Calculated properties

SnNb3S8 [R3m, #160] by LDA -> DOS near EF (about ±0.4 eV) 0.540 states/eV per atom
VW2ZrSi4 [Pmm2, #25], at 4 GPa by r²SCAN -> volume 14.9 Å³/atom
AlScYN3 [P3m1, #156], +1.5% biaxial strain in (0001), no Poisson relaxation by MACE-MPA-0 (machine-learned potential) -> energy difference ΔE with respect to the unstrained lattice 7.262 meV atom⁻¹, average in-plane stress (tensile positive) 6.542 GPa
ZnPbSeTe [R3m, #160] by PW91 -> directional harmonic mean hole mass ⟨1/mh*⟩⁻¹ 0.578 m_0